First-principles data

[HSE06 on r2SCAN+rVV10 geometries] a free-standing (112) film of 8 cation layers cut from tetragonal (P42/nmc) HfO2, indexed on a 3.6 × 3.6 × 5.2 Å cell, with 1 × (O added as a peroxide) on each face per 36 Å² cell (remark: this method missed its lab check; the k-mesh can miss a band edge): E_vac − E_VBM(bulk) on the side with the higher vacuum level = 9.41 eV, ionization energy from the bulk VBM at the surface with the lower vacuum level = 8.28 eV
[r2SCAN meta-GGA] F_O in amorphous In-Ga-Zn-O (In:Ga:Zn = 2:3:1), at an O site with original bond lengths of 1.85 and 2.02 Å (Ga–O) and 2.09 Å (In–O) (remark: a learned potential made the glass; not checked against measurements; one site in one model; in a larger cell the conduction band may take its electrons): (+/−) level's depth below the conduction band minimum = -1.38 eV
[PBEsol + Boltzmann transport] NiAs-type PtBi (remark: the same calculation in r2SCAN missed its lab check): electron-phonon resistivity at 673 K along [100] = 22.3 uOhm cm, phonon-limited electrical resistivity along c at 673 K = 33.2 uOhm cm, directionally averaged electron-phonon resistivity at 673 K = 25.0 uOhm cm
[ωB97M-V//ωB97X-D3(BJ)] unimolecular decomposition IrClBr2⁻ → Br⁻ + IrClBr in vacuum (remark: not checked against measurements; a ground state's spin is unsure): dissociation energy (T = 0 K) = 2.13 eV